DFT results

compound & symmetry & case & method & calculated minimum vertical band gap [eV] \\
\hline
LuScTa$_{2}$O$_{8}$ & Cm & - & PW91 & 4.047 \\
Zn7S4Se3 & R3m & +0.75% biaxial strain in the (0001) plane & DFT-PBEsol & 1.395 \\